Calculated properties

amorphous Ga-Zn-O with Ga:Zn = 1:2, Zn atom (bonded to 4 O at 1.92 to 2.05 Å) (the lower in coupling of 2 such), melt-quench model no. 2, without defects by r2SCAN with semicore states (remark: such values missed their lab check; a learned potential made the glass) => ⁶⁷Zn quadrupolar coupling constant C_Q -21.1 MHz
InGaZnO₄ in the amorphous phase, Zn atom (bonded to 4 O; 3.64 Å from the defect) at an O vacancy holding two H (charge 0; as two H on metals; the missing O was bonded to 3 In and 1 Zn; nearest metals Zn at 1.9 Å, In at 2.2 Å, In at 2.2 Å, In at 2.3 Å and Zn at 3.0 Å) by HSE06 on r2SCAN geometries (remark: such values missed their lab check; a learned potential made the glass) => ⁶⁷Zn quadrupolar coupling constant C_Q 48.9 MHz
amorphous InGaZnO_x (In/Ga/Zn molar ratio 1/3/6), Zn atom (bonded to 5 O; 3.39 Å from the defect) at an O vacancy (charge +2; the missing O was bonded to 1 Ga and 3 Zn; nearest metals Zn at 1.9 Å, Zn at 2.4 Å, Ga at 2.8 Å, Zn at 3.0 Å and Zn at 3.1 Å) by r2SCAN meta-GGA (remark: such values missed their lab check; a learned potential made the glass) => ⁶⁷Zn quadrupolar coupling constant C_Q 13.3 MHz, electric field gradient asymmetry parameter 0.25
amorphous InGaZnO_x (In/Ga/Zn molar ratio 1/1/4), Zn atom (bonded to 4 O at 1.94 to 2.07 Å), melt-quench model no. 3, without defects by HSE06 on r2SCAN geometries (remark: such values missed their lab check; a learned potential made the glass) => ⁶⁷Zn quadrupolar coupling constant C_Q -19.4 MHz
amorphous In-Zn oxide (In:Zn = 1:3), Zn atom (bonded to 4 O at 1.90 to 2.11 Å), defect-free, quenched sample 3 by r2SCAN meta-GGA (remark: such values missed their lab check; a learned potential made the glass) => ⁶⁷Zn quadrupolar coupling constant C_Q 21.4 MHz, electric field gradient asymmetry parameter 0.61
amorphous Ga-Zn oxide (Ga:Zn = 1:5), Zn atom (bonded to 4 O; 3.91 Å from the defect) at interstitial H (charge -1; as H on metal; nearest metals Ga at 1.6 Å, Zn at 2.0 Å, Zn at 2.8 Å, Zn at 2.9 Å and Zn at 3.1 Å) by HSE06 on r2SCAN geometries (remark: such values missed their lab check; a learned potential made the glass; usually not the lowest form at this charge; includes a lasting rearrangement of the glass) => ⁶⁷Zn quadrupolar coupling constant C_Q 24.6 MHz
amorphous InGaZnO_x (In/Ga/Zn molar ratio 2/2/1), Zn atom (bonded to 4 O at 1.87 to 2.12 Å), melt-quench model no. 7, without defects by LAK on r2SCAN geometries (remark: such values missed their lab check; a learned potential made the glass) => ⁶⁷Zn quadrupolar coupling constant C_Q 28.2 MHz
amorphous InGaZnO_x (In/Ga/Zn molar ratio 1/1/2), Zn atom (bonded to 4 O; to 5 O without the defect; 2.33 Å from the defect) at an O vacancy holding one H (charge -1; as H on metal; the missing O was bonded to 1 In, 1 Ga and 2 Zn; nearest metals Zn at 2.0 Å, Ga at 2.0 Å, In at 2.1 Å, Zn at 2.3 Å and Zn at 3.4 Å) by LAK on r2SCAN geometries (remark: such values missed their lab check; a learned potential made the glass; it may ionize in a larger cell; metals trap two of the electrons, and in HSE06 such forms are almost never as stable as charge +1) => ⁶⁷Zn quadrupolar coupling constant C_Q 23.7 MHz
amorphous InGaZnO_x (In/Ga/Zn molar ratio 1/3/2), Zn atom (bonded to 4 O; 3.29 Å from the defect) at an O vacancy (charge 0; the missing O was bonded to 3 Ga; nearest metals Ga at 1.4 Å, Ga at 1.6 Å, Ga at 3.3 Å, Zn at 3.3 Å and Zn at 3.3 Å) by LAK on r2SCAN geometries (remark: such values missed their lab check; a learned potential made the glass; the sign means little, as η is near 1) => ⁶⁷Zn quadrupolar coupling constant C_Q 24.4 MHz
amorphous InGaZnO_x (In/Ga/Zn molar ratio 5/1/6), Zn atom (bonded to 4 O; 2.96 Å from the defect) at interstitial H (charge +1; as a hydroxyl; nearest metals Zn at 2.5 Å, In at 2.5 Å, Ga at 2.6 Å, Zn at 2.7 Å and Zn at 3.0 Å) by HSE06 on r2SCAN geometries (remark: such values missed their lab check; a learned potential made the glass; includes a lasting rearrangement of the glass) => ⁶⁷Zn quadrupolar coupling constant C_Q 21.6 MHz
amorphous In-Zn-O with In:Zn = 1:1, Zn atom (bonded to 4 O; 3.84 Å from the defect) at an O vacancy holding two H (charge +2; as one H on metal and a hydroxyl; the missing O was bonded to 2 In and 1 Zn; nearest metals Zn at 1.9 Å, In at 2.0 Å, In at 2.3 Å, In at 3.2 Å and In at 3.4 Å) by LAK on r2SCAN geometries (remark: such values missed their lab check; a learned potential made the glass) => ⁶⁷Zn quadrupolar coupling constant C_Q 24.8 MHz
amorphous InGaZnO_x (In/Ga/Zn molar ratio 5/1/3), Zn atom (bonded to 5 O at 1.98 to 2.30 Å), melt-quench model no. 2, without defects by r2SCAN meta-GGA (remark: such values missed their lab check; a learned potential made the glass) => ⁶⁷Zn quadrupolar coupling constant C_Q 7.9 MHz, electric field gradient asymmetry parameter 0.87
amorphous In-Zn-O with In:Zn = 1:5, Zn atom (bonded to 3 O and 1 H; to 4 O without the defect; 1.98 Å from the defect) at an O vacancy holding two H (charge +2; as one H on metal and a hydroxyl; the missing O was bonded to 1 In and 3 Zn; nearest metals Zn at 1.9 Å, Zn at 2.2 Å, In at 2.3 Å, Zn at 2.8 Å and Zn at 3.1 Å) by HSE06 on r2SCAN geometries (remark: such values missed their lab check; a learned potential made the glass) => ⁶⁷Zn quadrupolar coupling constant C_Q 37.6 MHz